First-principles data

Task: estimate the HSE06 result for lithium scandate in I41/amd, #141.
Answer: calculated minimum direct energy gap 5.79 eV

Task: estimate the HSE06 result for Sr2YSbO6 in Fm-3m.
Answer: calculated minimum direct energy gap 5.50 eV